Calculated properties

* Sm2Zr2O5S2 [I4/mmm], N_O center: r2SCAN, against HSE06's band edges (remark: 4f levels left out) EC − ED 2.93 eV, dopant acceptor ionisation energy from the valence-band edge 0.44 eV, depth of the deepest CTL from the closest band edge 0.44 eV